Simulation summary

Q: What does r2SCAN give for cubic sodium tungsten bronze (NaWO$_{3}$)?
A: The enthalpy of formation is -2.3 eV/atom.

Q: What does r2SCANh give for tetragonal Ag$_{2}$MgSiS$_{4}$ [I$\bar{4}$2m]?
A: The enthalpy of formation is -0.8 eV/atom.